Ca₃Ga₂N₄ (space group C2/c, No. 15)
functional: first-order quasi-harmonic phonons in HSE06 (with r²SCAN's k-mesh correction)
mean atomic volume at 300 K from the HSE06 hybrid functional with lattice vibrations included: 13.83 Å³ per atom
HSE06 share of the thermal expansion from γ > 0 modes offset by γ < 0 modes at 300 K: 0.00 %

Li₂BaMg₂Si₂ (space group R3̄m, No. 166)
functional: r²SCAN+rVV10
mass density: 2.72 g/cm3
energy relative to competing phases: -5 meV per atom
cohesive energy: 3.05 eV per atom
N(EF): 0.07 per eV per atom

Ti₄CN₃ (space group R3̄m, No. 166)
functional: DFT (r2SCAN)
formation enthalpy: -1.73 eV per atom

tantalum digermanide (0001) (space group P6₂22, No. 180)
functional: DFT-PBEsol
E_surf: 2.00 J/m^2

gamma-copper molybdate (space group P1̄, No. 2)
functional: hybrid DFT (HSE06)
highest Γ-point phonon frequency without LO–TO splitting (HSE06): 1031 1/cm
Raman scattering efficiency of the strongest peak above 50 cm⁻¹ (HSE06): 263.1 10⁻⁹ per cm and steradian
HSE06 Raman efficiency summed over all non-longitudinal modes above 50 cm⁻¹: 1646.8 10⁻⁹ per cm and steradian
integrated intensity of the strongest Raman mode normalized to the total spectral area, calculated with HSE06: 16 %
HSE06 Raman shift of the most intense line: 1031 1/cm

EuIr₂P₂ (space group P3₂21, No. 154)
functional: DFT (r2SCAN)
κ-weighted median phonon MFP (r2SCAN, BTE, 300 K): 54.3 nm
relative weight of four-phonon processes in the scattering of heat-conducting phonons at 300 K (r2SCAN Boltzmann transport): 4.2 %

La₂ZrO₅ (space group Pnma, No. 62)
functional: hybrid DFT (HSE06)
remark: without LO-TO splitting
highest phonon wavenumber at q = 0 (without LO–TO splitting): 668 1/cm

Sc₂Cu₂P₃ (space group C2/m, No. 12)
functional: DFT (r2SCAN)
bulk modulus B0: 110 GPa

zinc thiogallate (space group P4̄2m, No. 111)
functional: hybrid DFT (HSE06)
calculated E_gap: 3.17 eV

SrLaGa₃O₇ (space group Cmm2, No. 35)
functional: DFT (r2SCAN)
total magnetic moment per atom: 0.00 Bohr magnetons per atom

Cd3BeS4 (space group I-42m)
functional: strained cells' levels (r²SCAN, without spin-orbit coupling)
hole deformation potential: 1.3 eV

Tl₂CeAg₂S₄ (space group C2/m, No. 12)
functional: hybrid DFT (HSE06)
cell volume per atom: 24.8 Å³ per atom

PrHg₆ (space group P4/mmm, No. 123)
functional: r²SCAN, with independent particles
film k at 193 nm: 1.39
film RI at 193 nm: 0.82

BaGaGe (space group P63/mmc)
functional: rev-vdW-DF2
formation enthalpy: -0.60 eV per atom

Mg2GeSiN4 (space group Pmn21)
functional: DFT (r2SCAN)
splitting between the lowest and next conduction bands at the conduction band minimum: 1.79 eV
minimum VB1–VB2 splitting over states near the VBM: 0.15 eV
lowest hole effective mass in any crystal direction: 0.62 m_0
absolute VBM offset between spin channels: 0.00 eV
vertical energy spacing from the valence band edge to the next band below: 0.23 eV

ordered Mg₃In₀.₅Ga₁.₅ (space group P2₁/m, No. 11)
functional: r²SCAN, from the Fermi surface
⟨ħω_p⟩: 5.92 eV